DFT results

crystal; case; method; remark; 0 K thermochemical threshold energy [eV]
gas-phase dissociative ionization e⁻ + HMe-amd → CH3NC(CH3)NH + CH3⁺ + 2 e⁻; parent molecule: N,N'-dimethylacetamidine; r2SCAN-D4//ωB97X-D3(BJ); -; 13.16
the gas-phase dissociative electron attachment e⁻ + PtMe2(cod) → PtMe2⁻ + cod; cod: 1,5-cyclooctadiene; B2GP-PLYP-D3(BJ)//ωB97X-D3(BJ); not checked against measurements; 1.91
the gas-phase dissociative electron attachment e⁻ + Sn(SiH3)4 → Sn(SiH3)3⁻ + SiH3; -; PBE0-D3(BJ)//ωB97X-D3(BJ); not checked against measurements; 0.13
gas-phase ion-pair formation e⁻ + C3H6 → allyl⁺ + H⁻ + e⁻; parent molecule: propene, allyl: allyl radical; CCSD(T)//ωB97X-D3(BJ); not checked against measurements; 11.09
electron-induced dipolar dissociation of gaseous Mo(CO)(PF3) into Mo(CO)⁺ and PF3⁻; -; B2GP-PLYP-D3(BJ)//ωB97X-D3(BJ); "not checked against measurements; a ground state's spin is unsure"; 8.51
dissociative ionization of gaseous TaOBr into TaO + Br⁺ + 2 e⁻ by electron impact; -; ωB97M-V//ωB97X-D3(BJ); "not checked against measurements; a ground state's spin is unsure"; 15.24
dissociative ionization of gaseous C2H3 into CH2C + H⁺ + 2 e⁻ by electron impact; parent molecule: vinyl radical; r2SCAN-D4//ωB97X-D3(BJ); not checked against measurements; 17.26
the gas-phase dissociative ionization e⁻ + AsOBr3 → AsOBr2⁺ (rearranged) + Br + 2 e⁻; -; B2GP-PLYP-D3(BJ)//ωB97X-D3(BJ); not checked against measurements; 11.22
the gas-phase dissociative electron attachment e⁻ + Mo(dmae) → Mo⁻ + dmae; dmae: 2-dimethylaminoethoxo; ωB97M-V//ωB97X-D3(BJ); not checked against measurements; 2.68
gas-phase dissociative ionization e⁻ + SiMe3(NHtBu) → SiMe2(NHtBu) + CH3⁺ + 2 e⁻; -; r2SCAN-D4//ωB97X-D3(BJ); not checked against measurements; 13.69
gas-phase ion-pair formation e⁻ + AsH2(vinyl) → AsH(vinyl)⁺ + H⁻ + e⁻; -; PBE0-D3(BJ)//ωB97X-D3(BJ); not checked against measurements; 10.43
gas-phase dissociative ionization e⁻ + GeMe3(acac) → GeMe3 + acac⁺ (rearranged) + 2 e⁻; acac: acetylacetonato; PBE0-D3(BJ)//ωB97X-D3(BJ); not checked against measurements; 11.58